Calculated properties

1. rhombohedral TaTi4C5 (R-3m, no. 166), -1.5% axial strain in the [0001] direction: GFN1-xTB (tight binding) volume 9 A^3/atom
2. B2 CaTl: DFT (PBEsol) electronic density of states near the Fermi level (within about 0.2 eV) 0.489 states/eV per atom, mean carrier speed at the Fermi energy 9.080 10⁵ m/s, intraband plasma frequency ωp (isotropic average) 6.406 eV, ρ × λ (directional average) 11.72 10⁻¹⁶ Ω m²